First-principles data

Crystal, Symmetry, System, Functional, Remark, A_iso(⁹Be) [MHz], ⁹Be anisotropic hyperfine parameter b (A∥ = a + 2b) [MHz], CQ(⁹Be) [MHz], Voronoi spin population of the atom [electrons]
alpha-GaN, -, "defect pair of substitutional beryllium on the gallium site and substitutional beryllium on the gallium site, charge -1, spin 1/2, about Cs symmetry, nucleus: Be with 3 N at 1.70 to 1.72 Å, part of the defect, 2.71 Å from the atom with the most spin", DD-PBE0 on HSE06 geometries, -, 1.15, -0.59, 2.11, 0.011
BN, F-43m, "Be on B's site next to interstitial H, charge -1, spin 1/2, about C3v symmetry, nucleus: Be with 1 H at 1.49 Å and 4 N at 1.64 to 1.68 Å, part of the defect, 1.49 Å from the atom with the most spin", r2SCAN on HSE06 geometries, this charge is never the stable one, 3.77, -1.39, -0.26, 0.006